compound & space group & case & method & remark & surface energy [J m⁻²] \\
\hline
Ag2SnSe3 (010) & Cmc2_1, #36 & film thickness 7.3 Å & DFT-HSE06 & - & 0.13 \\
Ta3W2Mo2 & P-1 & (100) surface, 8.1 Å film & rev-vdW-DF2 & doubtful: it includes the strain energy of another functional's geometry & 3.42 \\
NbPd7 (100) & I4/mmm, #139 & film thickness 5.9 Å & r2SCAN+SOC & doubtful: it includes the strain energy of another functional's geometry & 1.97 \\
In4AlN2As3 (11-20) & R3m, #160 & film thickness 7.8 Å & DFT-HSE06 & doubtful: it includes the strain energy of another functional's geometry & 0.36 \\
Ba5Bi2O2 (110) & C2/m, #12 & film thickness 10.3 Å & r2SCAN+D3(BJ)-ATM & - & 0.49 \\
TaSn2 (0001) & P6_222, #180 & film thickness 7.4 Å & r2SCAN+SOC & doubtful: it includes the strain energy of another functional's geometry & 1.30 \\
Ti2VSi2 & P4/mbm & (100) surface, 12.9 Å film & vdW-DF2 & doubtful: it includes the strain energy of another functional's geometry & 2.12 \\
SrHN (001) & Cmcm, #63 & film thickness 10.8 Å & DFT (LDA) & doubtful: it includes the strain energy of another functional's geometry & 0.42 \\
Mg6Ga5Al (001) & Immm, #71 & film thickness 6.4 Å & DFT-HSE06 & doubtful: it includes the strain energy of another functional's geometry & 0.71 \\
Pt5AgZn6 (010) & Cmmm, #65 & film thickness 12.0 Å & WC & doubtful: it includes the strain energy of another functional's geometry & 2.03 \\
InI2 (001) & Pnna, #52 & film thickness 16.6 Å & DFT-PBEsol & - & 0.05 \\
HfTiNbSn & P4mm & (110) surface, 9.9 Å film & r2SCAN+SOC & doubtful: it includes the strain energy of another functional's geometry & 1.63 \\